DFT (PBEsol) gives the (110) tetragonal tin telluride Sn3Te surface [P4/mmm, No. 123] (6.1 Å film) (remark: doubtful) a D(E) averaged from about 0.2 eV below to about 0.2 eV above E_F of 0.535 states/eV per atom. r2SCAN meta-GGA gives the (10-11) surface of Pt6Ga8Ge [R-3] (11.8 Å film) a D(E) averaged from about 0.2 eV below to about 0.2 eV above E_F of 0.305 states/eV per atom. r2SCAN meta-GGA predicts that a thin (11-20)-oriented layer of intermetallic LaHg2 (about 8 Å thick, with Cd for the outermost Hg) has a D(E) averaged from about 0.2 eV below to about 0.2 eV above E_F of 0.803 states/eV per atom. r2SCAN meta-GGA predicts that the (110) tetragonal intermetallic SrCa2Ga surface [P4/mmm, No. 123] (5.3 Å film) has a D(E) averaged from about 0.2 eV below to about 0.2 eV above E_F of 0.772 states/eV per atom. EV93 gives the (100) tetragonal intermetallic Ta8Rh surface [I4/mmm, No. 139] (9.7 Å film) a D(E) averaged from about 0.2 eV below to about 0.2 eV above E_F of 0.979 states/eV per atom. DFT (PBEsol) gives the (100) tetragonal terbium titanium silicide TbTiSi surface [P4/nmm, No. 129] (6.0 Å film) a D(E) averaged from about 0.2 eV below to about 0.2 eV above E_F of 3.224 states/eV per atom, a spin polarization near the Fermi level of -69.29 % and a maximum spin magnetic moment on a single atom of 5.994 Bohr magnetons. r2SCAN meta-GGA gives Pd3Cu [Pm-3m] a D(E) averaged from about 0.2 eV below to about 0.2 eV above E_F of 0.969 states/eV per atom. r2SCAN+D3(BJ)-ATM gives the (10-10) rhombohedral intermetallic MgAu4CuAl2 surface [R-3m, No. 166] (6.4 Å film) (remark: doubtful: the cells may differ in a second way, such as a distortion that only some of them made, so their differences needn't come from the stated change) a D(E) averaged from about 0.2 eV below to about 0.2 eV above E_F of 0.302 states/eV per atom. optB88-vdW gives the (110) surface of Nb5WMn4 [P4/mmm] (8.7 Å film) a D(E) averaged from about 0.2 eV below to about 0.2 eV above E_F of 0.871 states/eV per atom, a spin polarization near the Fermi level of -18.86 % and a maximum spin magnetic moment on a single atom of 2.386 Bohr magnetons. DFT (PBEsol) predicts that the (110) orthorhombic intermetallic Nb2W2Mo surface [Fmm2, No. 42] (7.8 Å film) has a D(E) averaged from about 0.2 eV below to about 0.2 eV above E_F of 0.941 states/eV per atom. r2SCAN+SOC predicts that the (110) surface of TiRh8 [I4/mmm] (5.7 Å film) has a D(E) averaged from about 0.2 eV below to about 0.2 eV above E_F of 1.372 states/eV per atom. r2SCAN+rVV10 gives tetragonal intermetallic Ni2AuIn2 [P4/mbm, No. 127] a D(E) averaged from about 0.2 eV below to about 0.2 eV above E_F of 0.487 states/eV per atom.